DFT results

Within DFT-r2SCAN, Fe2RhPt [I4/mmm] is found to have a largest sphere-integrated spin magnetic moment of 3.34 μ_B.